silanol-terminated SiO2 (α-cristobalite, (101) face) with 4.9 single ≡Si–OH sites per nm², C atom (in C8H12HfNO2; bonded to H, 2 C and Hf; one of 5 alike) of the adsorbed product of the step O-Hf(C5H5)(NMe2)2* + HCOOH → O-Hf(C5H5)(NMe2)(O2CH)* + HNMe2 (earlier: HfCp(NMe2)3 binds at O-H and loses NMe2 as HNMe2), coverage 0.61 per nm² | r²SCAN ΔSCF on r²SCAN+rVV10 geometries (remark: not checked against measurements; the product may have lower forms) | C 1s core-level shift with respect to C bound to H, 2 C and Hf in gas-phase CpHf(NMe2)3: 0.40 eV | initial-state part of the C 1s shift (relative to C bonded to H, 2 C and Hf in gaseous HfCp(NMe2)3): 0.86 eV | final-state (screening) part of the C 1s shift (relative to C bonded to H, 2 C and Hf in gaseous HfCp(NMe2)3): -0.46 eV